Computed values

tetragonal KN₃; G0W0+BSE; electron–hole binding energy of the lowest direct excitonic state 3.100 eV; real part of the complex refractive index at 589 nm with excitonic effects 1.606
SnPbTi₂O₆ (I4mm); G0W0+BSE; electron–hole binding energy of the lowest direct excitonic state 0.438 eV; optical gap (lowest bright exciton) 3.574 eV; onset of the high-absorption region (α ≥ 10/μm) 3.512 eV; reflectivity at 589 nm 17.17 %; n(589 nm) 2.415
LiH3S2 (C2/m); HSE06+BSE; electron–hole binding energy of the lowest direct excitonic state 0.990 eV; optical gap (lowest bright exciton) 4.288 eV; real part of the complex refractive index at 589 nm with excitonic effects 1.994
Na₂CaBr₄ (C2/m); HSE06+BSE; electron–hole binding energy of the lowest direct excitonic state 0.675 eV; optical gap (lowest bright exciton) 4.838 eV; real part of the complex refractive index at 589 nm with excitonic effects 1.891
SnPtS₂Se₂ (Cm), 2D form, 2 layers; HSE06+BSE; electron–hole binding energy of the lowest direct excitonic state 0.405 eV; optical gap (lowest bright exciton) 1.672 eV
Cs₂Br₂ClF₃ (P3m1); HSE06+BSE; electron–hole binding energy of the lowest direct excitonic state 3.459 eV
GaSF (R3m), 2D form, 2 layers; HSE06+BSE; electron–hole binding energy of the lowest direct excitonic state 0.564 eV
GaCl₃, 2D form; G0W0+BSE; electron–hole binding energy of the lowest direct excitonic state 2.383 eV; optical gap (lowest bright exciton) 5.413 eV